Calculated properties

| Crystal | Space group | Case | Method | Remark | Result |
|---|---|---|---|---|---|
| homogeneous gas-phase protolytic reaction between Ni(CH2CHCH2)2 and CH3CH2OH producing Ni(CH2CHCH2)(CH3CH2O) and CH3CHCH2 | - | - | transition-state theory with Eckart tunneling on ωB97M-V//ωB97X-D3(BJ) | this method missed its lab check on rates | log10 of the reaction probability per collision (100 °C, high-pressure limit) -12.3; log10 of the reaction probability per collision (200 °C, high-pressure limit) -10.9; log10 of the reaction probability per collision (300 °C, high-pressure limit) -9.9; log10 of the reaction probability per collision (400 °C, high-pressure limit) -9.3 |
| bare Mo(110) | - | C atom (in C3H11AlN; bonded to 3 H and N; one of 3 alike) of reacted AlH3(NMe3) (split into C3H11AlN (on Mo) and H (on Mo)), coverage 0.89 per nm² | PBEsol ΔSCF on r2SCAN+rVV10 geometries | not checked against measurements; other products may be lower; the hole is probably overscreened in this small cell; a charge-transfer final state, so the main line may lie higher | core-level C 1s binding-energy shift (relative to C bonded to 3 H and N in gaseous AlH3(NMe3), after adding the adsorbate-free surface's work function) 0.01 eV |
| m-HfO2(001)/a-SiO2 heterostructure | - | O atom (bonded to 2 Si at 1.62 to 1.64 Å with an angle of 146°; 1.8 Å from the defect's centre; 2.6 Å into the amorphous SiO2 from the interface) at interstitial H (charge +1; 1.7 Å into the amorphous SiO2 from the interface) in a stack | PBEsol ΔSCF on HSE06 geometries | atoms' shifts narrowly missed their lab check; one small model of the interface; includes this model's interface dipole | core-level O 1s binding-energy shift (relative to the mean line inside the monoclinic HfO2 without the defect) 2.41 eV; initial-state part of the O 1s shift (relative to the mean line inside the monoclinic HfO2 without the defect) 1.04 eV; final-state (screening) part of the O 1s shift (relative to the mean line inside the monoclinic HfO2 without the defect) 1.37 eV |
| rutile GeO2 | P42/mnm, No. 136 | substitutional P impurity at the O site (P_O) | DD-RSH-CAM | a further charge may be stable; this method missed its lab check | highest stable charge 7 e |
| TaN | P-62m | Pd on N's site | PBEsol on r2SCAN geometries | not checked against measurements; may not be converged with the cell's size | solution energy (against bulk Pd and N2) 7.93 eV |
| reaction AlCl* → Al* + Cl* on Al/Rh-terminated RhAl(110) precovered with 5.9 Cl per nm² | - | 1.01 nm² cell | harmonic transition-state theory on r2SCAN+rVV10//rev-vdW-DF2 | the same calculation in rev-vdW-DF2 missed its lab check on clean surfaces' barriers; an adsorbed state may be short-lived; only an estimate, as no saddle converged | log10 of the forward rate constant in s⁻¹ (200 °C) -4.7; log10 of the forward rate constant in s⁻¹ (300 °C) -1.7; log10 of the forward rate constant in s⁻¹ (400 °C) 0.4; log10 of the backward rate constant in s⁻¹ (300 °C, per site at unit coverages) 11.6 |
| an extra Nb atom in amorphous NbN | - | relaxed from the largest voids, mean over sites | PBEsol on r2SCAN geometries | the same calculation in r2SCAN missed its lab check; a learned potential made the glass; the glass settled further at some sites; other atoms move most in some hops; single hops understate the barrier to diffusion | barrier of the easiest single hop 2.10 eV |
| amorphous In-Ga-Zn oxide (In:Ga:Zn = 3:2:1) | - | O atom (bonded to 1 In, 1 Ga and 1 Zn; to 2 In, 1 Ga and 1 Zn without the defect; 3.78 Å from the defect) at an O vacancy (charge 0; the missing O was bonded to 3 In and 1 Zn; nearest metals In at 1.9 Å, Zn at 1.9 Å, In at 2.1 Å, In at 3.2 Å and Zn at 3.5 Å) | r2SCAN | not checked against measurements; a learned potential made the glass; it may ionize in a larger cell; with the core hole its sign may differ | initial-state O 1s binding-energy shift (relative to its element's mean in the defect-free film) -0.42 eV; initial-state O 1s binding-energy shift (relative to the same atom without the defect) -0.24 eV |
| gaseous RhOI | - | name: iodooxorhodium | binary-encounter-Bethe (BEB) theory on G0W0 levels//ωB97X-D3(BJ) | not checked against measurements | total electron-impact ionization cross section at 70 eV 12.5 Å²; total electron-impact ionization cross section at 100 eV 12.1 Å²; total electron-impact ionization cross section at 200 eV 9.66 Å²; total electron-impact ionization cross section at 500 eV 5.73 Å²; total electron-impact ionization cross section at 1000 eV 3.49 Å² |
| amorphous In-Ga-Zn oxide (In:Ga:Zn = 2:1:2) | - | O atom (neighbours Zn at 1.95 Å (which has 4 O), Ga at 2.07 Å (5 O), In at 2.21 Å (6 O), In at 2.29 Å (6 O); 3.53 Å from the defect) at an O vacancy holding one H (charge +1; as H on metal; the missing O was bonded to 2 Ga and 1 Zn; nearest metals Ga at 1.7 Å, Zn at 2.1 Å, Ga at 2.8 Å, Zn at 2.9 Å and In at 3.4 Å) | r2SCAN | not checked against measurements; a learned potential made the glass; includes a lasting rearrangement of the glass; without the cell's charged background, about 0.2 eV higher per unit of positive charge; with the core hole its sign may differ | initial-state O 1s binding-energy shift (relative to its element's mean in the defect-free film) 0.26 eV; initial-state O 1s binding-energy shift (relative to the same atom without the defect) 1.15 eV |
| bare ZnO(10-10) in the wurtzite structure | - | ordered monolayer of the thiol C11H25NS (R-SH → RS* + H*, R = 11-aminoundecyl, H* on a surface anion) | rev-vdW-DF2 | this kind of calculation missed its lab check | packing density with the lowest energy per molecule (out of 2.98, 3.98 and 4.47) 2.98 molecules/nm² |
| a-InGaO (In:Ga = 1:2) | - | O atom (bonded to 3 Ga; 2.90 Å from the defect) at an O vacancy holding two H (charge +2; as one H on metal and a hydroxyl; the missing O was bonded to 3 Ga; nearest metals Ga at 2.0 Å, Ga at 2.1 Å, Ga at 2.3 Å, Ga at 2.8 Å and Ga at 3.1 Å) | r2SCAN | not checked against measurements; a learned potential made the glass; without the cell's charged background, about 0.2 eV higher per unit of positive charge; with the core hole its sign may differ | initial-state O 1s binding-energy shift (relative to its element's mean in the defect-free film) -0.19 eV; initial-state O 1s binding-energy shift (relative to the same atom without the defect) -0.07 eV |
| the gas-phase reaction Ru(C2H5)Cp(CO)2 + Si(O)(OSiH3)2 → Ru(OSi(OSiH3)2(CH2CH3))Cp(CO)2 | - | second reactant: a molecular model of a silanone, which is an Si=O; surface modeled: silica | ωB97X-D3(BJ) | - | reaction entropy at 298 K and 1 bar -197.3 J/(mol K); zero-point contribution to the reaction enthalpy 4.6 kJ/mol |
| WN | Pm-3m, No. 221 | Br hopping between interstitial positions, at rest Br takes a site of N and pushes that atom out, under 1 bar of Br2, as if the solution stayed dilute and no compound formed | PBEsol + harmonic transition-state theory on rescaled r2SCAN geometries and vibrations | not checked against measurements; the lowest interstitial has a host atom off its site, which may take a high barrier to reach; in the undisturbed crystal it would dissolve less, bind to vacancies much more strongly and perhaps move faster; the small cell strains the interstitial, raising its energy; one saddle of the network is mostly a move of host atoms, with an assumed prefactor; a lower path may have been missed | log10 of the permeability in atoms/(m s) (100 °C) -108.9; log10 of the permeability in atoms/(m s) (400 °C) -52.9; log10 of the permeability in atoms/(m s) (800 °C) -26.9 |
| Ni3Si | Pm-3m | cleavage on the (100) plane, L12 structure, cut between atomic planes 1.73 Å apart, with Ni and Si outermost on one side and Ni on the other | r2SCAN | not checked against measurements; r2SCAN probably overstates the clean faces' magnetism | relaxed work of separation (both faces together, in the 1×1 cell) 5.33 J/m²; rigid work of separation (both faces together, unrelaxed) 5.54 J/m²; peak traction (in rigid separation) 38.9 GPa; opening at the peak traction 0.51 Å; rigid work of separation per broken bond 0.52 eV |
| freestanding HfO2 membrane with (101) faces and 5 cation layers, derived from the tetragonal P42/nmc polymorph | - | indexed on a 3.6 × 3.6 × 5.2 Å cell, with 1 HF taken up on each face per 45 Å² cell | one-shot HSE06 on r2SCAN+rVV10 orbitals and geometries | not checked against measurements; the bare film is only metastable | energy change from the bare film (per HF taken up, negative if favorable) -2.271 eV |
| Zr_1 on Os(0001) | - | - | r2SCAN+rVV10 | - | distance to the nearest Os atom (at its lowest site) 2.57 Å; height above the clean surface's outermost atom (at its lowest site) 2.01 Å; Bader charge (at its lowest site) 1.32 e; magnitude of its Hirshfeld spin moment (at its lowest site) 0.00 μB; energy in the hcp hollow less that in the fcc hollow -0.363 eV |
| Au/1T-PtS2 monolayer (single adatom) | - | - | HSE06//r2SCAN+rVV10 | the same calculation in r2SCAN+rVV10 missed its lab check on barriers | hopping diffusion barrier in the easiest direction 0.055 eV |
| hydrogen-passivated (2×1) reconstruction of the germanium (001) surface, outside the reaction site | - | reaction SnH3* + H* → SnH2* + H2(g) (elimination from an adsorbed fragment; the group's H leaves with the other site's H) at the two atoms of one dimer (Ge-SnH3 and Ge-H), 2.56 nm² cell | r2SCAN+rVV10 | not checked against measurements; the path's product lies well above the lowest | reaction energy (to the separated products) 1.61 eV; reaction energy (to the adsorbed products, before desorption) 1.55 eV; desorption energy of the gaseous product 0.06 eV |
| the reaction SiHN(C(CH3)(NCH3))(CH3)* → SiN(C(CH3)(NCH3))(CH3)* + H* on Ni/Si-terminated NiSi(010) (axes b < a < c) | - | - | harmonic transition-state theory on RPBE//rev-vdW-DF2 | - | log10 of the forward rate constant in s⁻¹ (200 °C) 9.3; log10 of the forward rate constant in s⁻¹ (300 °C) 10.1; log10 of the forward rate constant in s⁻¹ (400 °C) 10.6; log10 of the backward rate constant in s⁻¹ (300 °C, per site at unit coverages) 2.6 |
| anatase TiO2 | - | substitutional Fe impurity at the Ti site (Fe_Ti), net spin 4 μB at charge 0 and 5 μB at charge -1 | HISS | - | mass-weighted displacement ΔQ between the charge states (0/-1) 2.11 amu^½ Å; largest displacement of an atom between the charge states (0/-1) 0.21 Å |
| α-cristobalite SiO2(101) with 4.9 single silanols per nm² | - | band of the Si-O stretch of OH bonded to Hf and Si (one mode per cell) at the reacting site before the step Hf-O-H* + SiMe3(NMe2) → Hf-O-SiMe3* + HNMe2 (earlier: HfCl4 binds at O-H and loses Cl as HCl, then H2O replaces the grafted group's Cl with OH, releasing HCl (three times)), 1.6 nm² cell | rev-vdW-DF2 | not checked against measurements | infrared intensity (per cell, field normal to the surface) 25 km/mol |
| a-GaZnO (Ga:Zn = 1:2) | - | Zn atom (bonded to 3 O at 1.86 to 1.93 Å), defect-free, quenched sample 5 | r2SCAN | such values missed their lab check; a learned potential made the glass | quadrupole coupling C_Q of ⁶⁷Zn 56.6 MHz; field-gradient asymmetry η 0.17 |
| O3* → O2* + O* on Ir(211) precovered with 9.1 O/nm² | - | 1.09 nm² cell | harmonic transition-state theory on rev-vdW-DF2 | this method missed its lab check on clean surfaces' barriers; the layer rearranges into a higher form than its reference, and a lower one may exist; an adsorbed state may be short-lived; it may split as it lands; the layer has a lower arrangement that the search missed; the search may have missed a lower arrangement of the layer; no saddle, as the path falls straight to the products | log10 of the forward rate constant in s⁻¹ (200 °C) 10.0; log10 of the forward rate constant in s⁻¹ (300 °C) 10.3; log10 of the forward rate constant in s⁻¹ (400 °C) 10.6 |
| monoclinic ZrO2 | - | Sr–Nb complex (Sr_Zr–Nb_Zr), charge 0, spin 1/2, about C1 symmetry, nucleus: Sr with 7 O at 2.34 to 2.47 Å, part of the defect, 2.38 Å from the atom with the most spin | DD-PBE0 on HSE06 geometries | this charge is never the stable one | net spin on the atom (in its Voronoi cell) 0.017 electrons |
| O vacancy with added N near the interface of amorphous Al2O3 on ZnO(11-20) | - | 0.5 Å into the amorphous Al2O3 from interface 1 | HSE06 | one site in one model; a lower structure may be missing; the defect moves or rebonds away from this site; includes a wider rearrangement of the stack; not checked against measurements | binding energy (positive if bound) relative to a free N atom (Fermi level at the VBM of ZnO) 3.13 eV |
| w-AlN | - | substitutional As impurity at the N site (As_N), net spin 1 μB at charge +3 and 2 μB at charge +2 | r2SCAN | the spin is unsure; one charge would lose its carrier to a band | mass-weighted displacement ΔQ between the charge states (+3/+2) 5.95 amu^½ Å; largest displacement of an atom between the charge states (+3/+2) 0.63 Å |
| VN | Fm-3m, No. 225 | in tension along [100], other stresses relaxed | r2SCAN | in r2SCAN the structure is unstable, or nearly so, even before it's strained; run without spin, though a magnetic state lies lower at the highest stress | distance between the V-N neighbours that the load stretches most (at 12.5% tensile strain) 2.306 Å; distance between the V-N neighbours that the load stretches most (at 15% tensile strain) 2.357 Å; distance between the V-N neighbours that the load stretches most (at 17.5% tensile strain) 2.408 Å; distance between the V-N neighbours that the load stretches most (at 20% tensile strain) 2.460 Å |
| a-Ga-Zn-O (Ga:Zn = 2:1) containing an H_i defect | - | 168-atom sample no. 8 | HISS + transition-state theory with r2SCAN prefactors | a learned potential made the glass; the activation energy is too high, to judge by measurements | log10 of the defect's diffusivity in cm²/s (at 100 °C, Fermi level at the conduction band minimum, with trapping at charge -1) -28.1; log10 of the defect's diffusivity in cm²/s (at 200 °C, Fermi level at the conduction band minimum, with trapping at charge -1) -22.3; log10 of the defect's diffusivity in cm²/s (at 300 °C, Fermi level at the conduction band minimum, with trapping at charge -1) -18.5; log10 of the defect's diffusivity in cm²/s (at 400 °C, Fermi level at the conduction band minimum, with trapping at charge -1) -15.9 |
| CH3CH(CH3)NH2* → CH3CH(CH3)NH* + H* on the Al-terminated Ni2Al3(10-11) surface | - | - | harmonic transition-state theory on rev-vdW-DF2 | this method missed its lab check on barriers | log10 of the forward rate constant in s⁻¹ (200 °C) 6.7; log10 of the forward rate constant in s⁻¹ (300 °C) 7.8; log10 of the forward rate constant in s⁻¹ (400 °C) 8.7; log10 of the backward rate constant in s⁻¹ (300 °C, per site at unit coverages) -1.5; log10 of the reaction probability per collision from the gas (300 °C) 0.0 |
| the gas-phase protolysis GaHF2 + H2 → GaH2F + HF | - | - | transition-state theory with Eckart tunneling on r2SCAN-D4//ωB97X-D3(BJ) | the same calculation in ωB97M-V missed its lab check on rates | log10 of the rate constant in cm³ molecule⁻¹ s⁻¹ (100 °C, high-pressure limit) -24.5; log10 of the rate constant in cm³ molecule⁻¹ s⁻¹ (200 °C, high-pressure limit) -21.8; log10 of the rate constant in cm³ molecule⁻¹ s⁻¹ (300 °C, high-pressure limit) -20.0; log10 of the rate constant in cm³ molecule⁻¹ s⁻¹ (400 °C, high-pressure limit) -18.7 |
| NiAl | Pm-3m, No. 221 | random substitution of aluminum by boron, 2.8 per 100 lattice sites, or 6% of the Al sites | PBEsol | many defects may have changed form on relaxing | root-mean-square displacement of the atoms from their lattice sites 0.15 Å; largest principal strain against the perfect crystal at equal volume (in any cell, uncertain by up to 2 points) 0.4 % |